DFT results

formula, symmetry, case, method, mean nearest-neighbour (NN) spacing [Å], height difference between the highest and lowest nuclei in the film [Å], shortest interatomic distance [Å]
aluminum(III) oxide, #148, "(11-20) slab, 9.6 Å thick film", PBEsol, 1.816, 9.085, 1.713